[DFT-PBE] hafnium silicate (HfSiO4) (F-43m): ρ = 3.207 g cm⁻³, mean nearest-neighbour distance = 1.684 Å, unit-cell edge length a = 8.244 Å, mean distance between the hafnium site and the 4 closest atoms = 1.936 Å [expt.: HfSiO4 (hafnon, zircon type, I41/amd): density 7 g/cm³]
[DFT-PBE] CaF2-type nickel disilicide, -1.5% uniaxial strain parallel to [110]: ρ = 4.751 g cm⁻³, mean nearest-neighbour distance = 2.349 Å, shortest Si nearest-neighbour distance = 2.349 Å, longest Si–neighbour distance in the first coordination sphere = 2.359 Å, mean transverse normal strain = 0.539 % [expt.: unstrained NiSi2 (cubic, Fm-3m): density 4.89 g/cm³]
[DFT-r2SCAN] Ga5N6Y (P-3m1): ρ = 7.023 g cm⁻³, mean nearest-neighbour distance = 2.159 Å, unit-cell edge length a = 3.086 Å, cell length c = 14.95 Å, mean distance between the gallium site and the 6 closest atoms = 2.149 Å
[DFT-PBE] LiNaO6Ta2 (R3): ρ = 6.500 g cm⁻³, mean nearest-neighbour distance = 1.998 Å, unit-cell edge length a = 5.329 Å, cell length c = 15.20 Å, average distance from the Ta site to its first coordination shell = 1.983 Å
[DFT-PBEsol] Si4VW (P4/mmm): ρ = 7.382 g cm⁻³, mean nearest-neighbour distance = 2.546 Å, unit-cell edge length a = 3.164 Å, cell length c = 7.798 Å, mean distance between the vanadium site and the 10 closest atoms = 2.561 Å
[DFT-PBEsol] Al3GaN4 (P-43m), (001)-plane biaxial strain: -1.6%: ρ = 4.073 g cm⁻³, mean nearest-neighbour distance = 1.892 Å, shortest Al nearest-neighbour distance = 1.886 Å, longest Al–neighbour distance in the first coordination sphere = 1.886 Å, strain perpendicular to the (001) plane = 1.697 %
[DFT-PBE] GaHf (P-6m2): ρ = 10.53 g cm⁻³, mean nearest-neighbour distance = 2.936 Å, unit-cell edge length a = 3.123 Å, cell length c = 4.634 Å, mean distance between the gallium site and the 12 closest atoms = 3.029 Å
[DFT-PBEsol] GaInLa (P-6m2): ρ = 6.963 g cm⁻³, mean nearest-neighbour distance = 2.870 Å, unit-cell edge length a = 4.511 Å, cell length c = 4.378 Å, mean distance between the indium site and the 3 closest atoms = 2.604 Å